DFT results

1. Mo (Im-3m), free-standing 1.64 nm diameter [111] nanowire, 37 atoms per repeat, 300 K, current along the wire: PBEsol + non-self-consistent spin-orbit coupling on rescaled r²SCAN geometries (remark: not checked against measurements; the k-mesh may miscount a channel) ballistic Landauer conductance 36.4 G₀, ballistic conductance per unit area 1.35 ×10¹⁵ S/m², bulk-normalized ballistic conductance per area 1.05, conductivity relative to bulk at the same constant relaxation time 0.709
2. gaseous BHI2, 10 Pa in 100 Pa N2: unimolecular rate theory on ωB97M(2)//PBE0-D3(BJ) (remark: the same calculation in ωB97M-V missed its lab check on main-group rates) decadic logarithm of the overall unimolecular decomposition rate by single-step reactions, in s⁻¹, at 100 °C -35.0, decadic logarithm of the overall unimolecular decomposition rate by single-step reactions, in s⁻¹, at 200 °C -25.1, decadic logarithm of the overall unimolecular decomposition rate by single-step reactions, in s⁻¹, at 300 °C -18.7, decadic logarithm of the overall unimolecular decomposition rate by single-step reactions, in s⁻¹, at 400 °C -14.2
3. amorphous In2O3, O atom (bonded to 4 In at 2.07 to 2.25 Å), no defects, quench #2: r²SCAN with semicore states (remark: such values missed their lab check; a learned potential made the glass) C_Q(¹⁷O) 3.04 MHz
4. diamond cubic Si, substitutional palladium impurity (Pd_Si), total magnetic moment 0 μB for q = +2 and 1 μB for q = +1: r2SCAN meta-GGA (remark: one charge would lose its carrier to a band; from an extrapolated curve; such barriers missed their lab check, and real ones can be far lower) classical activation energy for hole capture at charge +1, from the CC diagram 0.12 eV
5. amorphous InGaZnO4 (cooled at 3 K/ps), Ga atom (bonded to 5 O; 3.71 Å from the defect) at interstitial H (charge -1; as H on metal; nearest metals Zn at 1.6 Å, In at 1.8 Å, In at 3.4 Å, In at 3.4 Å and Zn at 3.4 Å): r2SCAN meta-GGA (remark: such values missed their lab check; a learned potential made the glass; usually not the lowest form at this charge; includes a lasting rearrangement of the glass) C_Q(⁷¹Ga) -16.7 MHz, electric field gradient asymmetry parameter 0.73
6. adsorbed CH3NCH on Co/Si-terminated CoSi2(110): RPBE//rev-vdW-DF2 (remark: the same calculation in rev-vdW-DF2 missed its lab check) energy of formation from CH4(g), NH3(g) and H2(g) 2.59 eV
7. a-InGaZnO (In:Ga:Zn = 1:1:4), Zn atom (neighbours O at 1.92, 2.01 and 2.01 Å; H at 1.66 Å; nearest metal Zn at 2.57 Å; 1.66 Å from the defect) at interstitial H (charge -1; as H on metal; nearest metals Zn at 1.7 Å, Zn at 1.8 Å, Zn at 2.4 Å, Zn at 2.6 Å and Zn at 2.6 Å): r2SCAN meta-GGA (remark: not checked against measurements; a learned potential made the glass; usually not the lowest form at this charge; without the cell's charged background, about 0.2 eV higher per unit of positive charge; with the core hole its sign may differ) Zn 1s binding energy shift without final-state effects, relative to the Zn average in the defect-free film 0.59 eV, Zn 1s BE shift (initial state only, same atom, defective minus pristine) -0.53 eV
8. α-quartz SiO2, carbon–carbon defect pair (C_O–C_O), charge +1, spin 1/2, about C1 symmetry, nucleus: Si with 3 O at 1.60 to 1.61 Å and 1 C at 1.87 Å, 1.87 Å from the atom with the most spin: r²SCAN on HSE06 geometries (remark: this charge is never the stable one; the isotropic part lacks core polarization) isotropic hyperfine constant a(²⁹Si) -35.2 MHz, b(²⁹Si) (A∥ = a + 2b) -4.90 MHz
9. amorphous MoO3 slab with a surface OH density of 4.1 per nm², modeling the native oxide on molybdenum, HfCl4 adsorbed on a full inhibitor layer of 3-hexyne (bound by hexyne + H* → C6H11*; 2.7 per nm²), 1.46 nm² supercell: transition-state theory on r²SCAN+rVV10 (remark: not checked against measurements; one patch of a glass that a learned potential made; with estimated vibrations) activation energy for molecular desorption from the Arrhenius equation at 250 °C 0.99 eV, log10 of the attempt frequency for molecular desorption in s⁻¹ at 250 °C 17.8, lg(k_des/s⁻¹), molecular desorption, T = 150 °C 6.0, lg(k_des/s⁻¹), molecular desorption, T = 250 °C 8.3, lg(k_des/s⁻¹), molecular desorption, T = 350 °C 9.8
10. the reaction RhCl(PF3)2* + AlCl2* → Rh(PF3)2* + AlCl3* on Al/Rh-terminated RhAl(110): rev-vdW-DF2 (remark: this method puts whole depositions too far uphill) ΔrE for separately adsorbed species -0.70 eV
11. zinc blende Ga0.75Sc0.25N with Y on 16.7% of the cation sites, stress-free, one quasi-random Ga28Sc12Y8N48 cell: r²SCAN+rVV10 (remark: not checked against measurements) ΔE vs. wurtzite (B4) 80.8 meV per formula unit
12. adsorbed Ti(NH3)Br2 on N/Ti-terminated TiN(100): RPBE//rev-vdW-DF2 (remark: the same calculation in rev-vdW-DF2 missed its lab check) E_form using solid Ti and HBr, NH3 and H2 gases as references -3.37 eV
13. Cl substituting for Ti at the coincidence interface of C54 TiSi2(001) with two sheets of graphene, most stable site, one solute atom per 0.59 nm², matched at 1:4 surface cells, rotated by 0.1°, graphene strained by -2.8% and -3.4%, with a the shortest axis and c the longest: r²SCAN+rVV10 (remark: an idealized interface, with no sites tried inside the graphene) smallest Cl-Ti spacing around the Cl solute 2.47 Å, smallest Cl-C spacing around the Cl solute 2.81 Å, smallest Cl-Si spacing around the Cl solute 3.10 Å, q_Bader of the Cl solute -0.74 e, V_Vor(Cl solute) 21.5 Å³
14. baddeleyite (ZrO2), oxygen-site hydrogen (H_O), threefold-coordinated O site, +1 charge state: HSE06 hybrid DFT on-site force constant of H along the softest direction 1.9 eV/Å², on-site force constant of H along the intermediate principal axis 4.5 eV/Å², on-site spring constant k_max of hydrogen in the direction of greatest stiffness 6.9 eV/Å²
15. zircon-type HfSiO4, nitrogen–vacancy defect pair (N_O–v_O), charge +2, spin 1/2, about Cs symmetry, nucleus: Hf with 6 O at 2.00 to 2.21 Å and 1 N at 2.26 Å, 2.26 Å from the atom with the most spin: r²SCAN on HSE06 geometries (remark: the isotropic part lacks core polarization) ¹⁷⁷Hf Fermi contact hyperfine interaction -20.5 MHz, ¹⁷⁷Hf anisotropic hyperfine parameter b (A∥ = a + 2b) -1.02 MHz
16. gas-phase dissociation ZrCpF → ZrF + Cp: CCSD(T)//ωB97X-D3(BJ) (remark: not checked against measurements; a ground state's spin is unsure) bond dissociation energy D_0 4.60 eV